Simulation summary

crystal & space group & system & functional & result \\
\hline
orthorhombic CdPt2Sr2 & Immm & (011) surface & DFT (r2SCAN) & work function φ 3.26 eV \\
monoclinic FeK2F5 & C2/m & - & r²SCAN+U & formation energy from the elements -2.92 eV/atom \\